Computed values

| compound | case | functional | result |
|---|---|---|---|
| the product complex of the gas-phase ligand exchange Ta(CH3)3Cl2 + Al(CH3)3 → Ta(CH3)4Cl + Al(CH3)2Cl | singlet | ωB97X-D3(BJ) | r(Al–Cl) for the bond made in the reaction 2.27 Å; Mayer bond order for the aluminum–chlorine bond established in the course of the reaction 0.66 |
| pre-reaction complex of the gas-phase ligand exchange Al(CH$_3$)$_2$Cl + SiH$_3$N(CH$_3$)$_2$ → Al(N(CH$_3$)$_2$)(CH$_3$)$_2$ + SiH$_3$Cl | spin-zero state | ωB97X-D3(BJ) | length of the Al–Cl bond that is cleaved in the reaction 2.17 Å; MBO(Al–Cl) for the bond broken during the reaction 0.97; length of the Si–N bond that is cleaved in the reaction 1.80 Å; MBO(Si–N) for the bond broken during the reaction 0.86; r(Al–N) for the bond made in the reaction 2.04 Å; Mayer bond order for the aluminum–nitrogen bond established in the course of the reaction 0.49 |